First-principles data

AuInSn (space group P42/mmc)
functional: r2SCAN meta-GGA
ρ_0λ along c: 14.02 10⁻¹⁶ Ω m²

Mg2BeZnS4 (space group #160)
functional: DFT (PBEsol)
double refraction (n_e − n_o): -0.022

SrPtP2 (space group #10)
functional: DFT (PBEsol)
density of electronic states g(E) within roughly 0.2 eV on either side of the Fermi level: 0.104 states/eV per atom
Hill shear modulus: 40.44 GPa
E_VRH: 103.6 GPa
ν_H: 0.281
speed of sound (longitudinal, polycrystalline): 4.427 km s⁻¹
shear sound speed (polycrystalline): 2.443 km s⁻¹

TiSiC2 (space group #115), at a pressure of 10 GPa
functional: r2SCAN meta-GGA
relative volume variation: -4.670 %

LiInSeTe (space group #160)
functional: DFT (PBEsol)
hole conductivity effective mass (directional harmonic mean): 0.353 m_e

ZrSnS4 (space group P2/m)
functional: r²SCAN+D3(BJ)
V/N: 23.0 Å³/atom

Te4As3PI4 (space group P3m1)
functional: DFT-LDA
hole conductivity effective mass (directional harmonic mean): 0.378 m_e
ω_max(Γ) of the simulation cell: 262.1 cm⁻¹
alloy formation enthalpy from the P3m1 parent compounds TeAsI and TePI: 1.659 meV per atom

Ca2NiRh (space group Immm)
functional: DFT (PBEsol)
density of electronic states g(E) within roughly 0.4 eV on either side of the Fermi level: 0.533 states/eV per atom
ω_max(Γ) of the simulation cell: 244.8 cm⁻¹

Mg3CdO4 (space group Pmmm)
functional: r²SCAN+D3(BJ)
ε(0): 15.2

Ca2Ag2SeTeF2 (space group #99), in the Sr2Ag2SeTeF2 lattice
functional: DFT (PBEsol)
computed bandgap: 0.69 eV

GeSi4C5 (space group I-4m2)
functional: r2SCAN meta-GGA
elastic stiffness c13: 130.0 GPa
elastic stiffness c33: 394.5 GPa
elastic stiffness c44: 246.4 GPa
ν_H: 0.159
Vickers hardness (empirical model): 29.27 GPa
speed of sound (longitudinal, polycrystalline): 11.17 km s⁻¹

CsAuH3 (space group #139)
functional: optPBE-vdW
hole conductivity effective mass (directional harmonic mean): 0.634 m_e
Hill shear modulus: 7.82 GPa
E_VRH: 19.70 GPa
elastic stiffness c11: 24.58 GPa
elastic stiffness c12: 7.22 GPa
elastic stiffness c13: 8.78 GPa